Computed values

We ran HISS+SOC on a (1 0 0)-oriented surface of LaZnSi (space group I-4m2, No. 119) (film thickness 4.2 Å) and found that its ionisation energy is 2.9 eV.

When neutral rhodium on the zirconium site in Zr2TiRh3 (space group Immm, No. 71) (36 atoms/cell) is calculated with HSE12s, the electronic density of states near the Fermi level (within about 0.4 eV) is 0.434 states/eV per atom.

We ran MACE-MPA-0 (machine-learned potential) on sulfur incorporated on the selenium sublattice (2-fold site) in Ga5P3Se3 (space group Pm, No. 6) (1/9 substitution) and found that its substitution energy E_sub is 0.0 eV.

When Sn6Se11S (space group Cm) is calculated with r2SCAN+D3(BJ), the mixing enthalpy with respect to R-3m SnS2 and R-3m SnSe2 is 2.800 meV/atom.